When TiMnRu₂ [P4/mmm] is calculated with MACE-MPA-0 (machine-learned potential), the G_Hill is 115.5 GPa, the VRH Young's modulus is 297.8 GPa, the C11 is 392.7 GPa, the C12 is 170.3 GPa, the C13 is 157.2 GPa and the C33 is 368.5 GPa. When ordered SnS₀.₂Se₀.₆Te₀.₂ [R3m] is calculated with PET-OMat-S (machine-learned potential), the G_Hill is 12.63 GPa, the VRH Young's modulus is 33.34 GPa, the C11 is 65.71 GPa, the C12 is 21.30 GPa, the C13 is 24.21 GPa and the C33 is 29.51 GPa.